We ran HSE06 hybrid DFT on Mo$_\text{Ge}$ in chalcopyrite magnesium germanium phosphide (1 in 10) (remark: doubtful: it includes the strain energy of another functional's geometry) and found that its substitution energy is 1.35 eV. We ran DFT (PBEsol) on Sb$_\text{Sn}$ (next to 4 Ag, 2 Cu and 8 Ni) in Sn$_4$Cu$_3$AgNi$_8$ in P4/mmm (1 in 8) and found that its substitution energy is 0.24 eV. When O$_\text{N}$ (next to 2 Hf, 2 Ta and 2 Zr) in Ta$_2$Zr$_3$HfN$_6$ in Cm (1 in 18) is calculated with r2SCAN meta-GGA, the substitution energy is -1.27 eV. When As$_\text{P}$ in Pb$_3$Mg$_3$P$_2$TeO$_{14}$ in P321 (1 in 4) is calculated with r2SCAN meta-GGA (remark: doubtful), the substitution energy is 4.06 eV.